Calculated properties

Task: estimate the rev-vdW-DF2 result for RuO4 on the (0001) surface of ruthenium precovered with 9.8 oxygen atoms per nm² (supercell area of 1.02 nm²) (remark: this method missed its lab check on clean surfaces; an adsorbed state may be short-lived; it may split as it lands; a ligand has nearly left the adsorbed molecule; it binds differently on the clean surface).
Answer: coverage-induced change in adsorption energy from the clean surface (positive if weaker) 2.40 eV

Task: estimate the rev-vdW-DF2 result for Mo((CH3)3CN)2(N(CH3)2)2 adsorbed on Mo(110) precovered with 3.4 N(CH3)2 per nm² (supercell area of 1.75 nm²) (remark: this method missed its lab check on clean surfaces; it binds differently on the clean surface).
Answer: coverage-induced change in adsorption energy from the clean surface (positive if weaker) 4.15 eV

Task: estimate the r2SCAN+rVV10//rev-vdW-DF2 result for atomic oxygen adsorbed on iridium (111) with oxygen preadsorbed at 7.4 atoms/nm² (supercell area of 1.61 nm²) (remark: the same calculation in rev-vdW-DF2 missed its lab check on clean surfaces; the clean surface's cell may differ in width).
Answer: coverage-induced change in adsorption energy from the clean surface (positive if weaker) 0.70 eV

Task: estimate the RPBE//rev-vdW-DF2 result for atomic Al adsorbed on Al/Ni-terminated NiAl(110) precovered with 12.2 Al per nm² (supercell area of 1.64 nm²) (remark: the same calculation in rev-vdW-DF2 missed its lab check on clean surfaces; the surface itself rearranges; the clean surface's cell may differ in width).
Answer: coverage-induced change in adsorption energy from the clean surface (positive if weaker) -0.58 eV

Q: What does r2SCAN+rVV10//rev-vdW-DF2 give for atomic H adsorbed on Rh(111) precovered with 23.5 B per nm² (1.57 nm² cell) (remark: the same calculation in rev-vdW-DF2 missed its lab check on clean surfaces; the layer has a lower arrangement that the search missed; the search may have missed a lower arrangement of the layer; the slab's lower magnetic state isn't used; the clean surface's cell may differ in width)?
A: The coverage-induced change in adsorption energy from the clean surface (positive if weaker) is -0.06 eV.

Task: estimate the r2SCAN+rVV10//rev-vdW-DF2 result for atomic H adsorbed on Al-terminated θ-CuAl2(001) precovered with 2.7 (Cp) per nm² (supercell area of 1.83 nm²) (remark: the same calculation in rev-vdW-DF2 missed its lab check on clean surfaces; the clean surface's cell may differ in width).
Answer: coverage-induced change in adsorption energy from the clean surface (positive if weaker) -0.07 eV

Q: What does rev-vdW-DF2 give for atomic H adsorbed on Ni/Si-terminated NiSi(111) precovered with 0.6 iPr-dad per nm² (1.54 nm² cell, iPr-dad: 1,4-diisopropyl-1,4-diazabutadiene) (remark: this method missed its lab check on clean surfaces; the clean surface's cell may differ in width)?
A: The coverage-induced change in adsorption energy from the clean surface (positive if weaker) is -0.01 eV.

Task: estimate the RPBE//rev-vdW-DF2 result for SiH3SiHSiH3 on Si-precovered (16.1 nm⁻²), Si-terminated CoSi2(111) (supercell area of 1.12 nm²) (remark: the same calculation in rev-vdW-DF2 missed its lab check on clean surfaces; a bond is so stretched that an adsorbate may be little more than its pieces; an adsorbed state may be short-lived).
Answer: coverage-induced change in adsorption energy from the clean surface (positive if weaker) 0.41 eV